Computed values

crystal; symmetry; system; functional; result
TaInO3; R-3, rhombohedral; -; DD-r2SCANH with spin-orbit coupling; calculated E_gap 1.70 eV
Pt3Y2; Immm, orthorhombic; -; r2SCAN; net magnetization 0.00 μB per atom
SiS2; P-4m2, tetragonal; -; r2SCAN; net magnetization 0.00 μB per atom
K2PtCl6-type TiRb2Cl6; -; -; r2SCAN+rVV10; net magnetization 0.00 μB per atom
CsPa2S6; P4/mmm; -; r2SCAN+rVV10; "minimum plasma energy over polarizations 2.30 eV; solar absorptance of a flat surface 75 %; localised surface plasmon Q factor (−ε1/ε2) for 633 nm light 0.00; 633 nm reflectivity 28 %; T_vis (daylight, 200 nm thick film) 1 %; polarised reflectance contrast ΔR at 633 nm 0 points"
Ag3Li3H2; R-3m, rhombohedral; -; vdW-DF3-opt2; mean atomic volume 12.4 Å3/atom
delafossite CuYO2; R-3m, rhombohedral; temperature: 300; r2SCAN; "lattice contribution to the thermal conductivity at 300 K, maximized over direction (Boltzmann equation, r2SCAN functional) 23.26 W/m-K; mean κ_lat at 300 K with no phonon–isotope scattering (r2SCAN phonon BTE) 20.28 W/m-K; four-phonon (4ph) share of scattering among the phonons responsible for heat transport at 300 K from the Peierls–Boltzmann equation in r2SCAN 17 %; thermal-conductivity-weighted median phonon mean free path at 300 K from r2SCAN BTE calculations 132.5 nm"
TiPb2O4; Imm2, orthorhombic; -; r2SCAN; "mass density 8.08 g/cm^3; E_coh 5.20 eV/atom"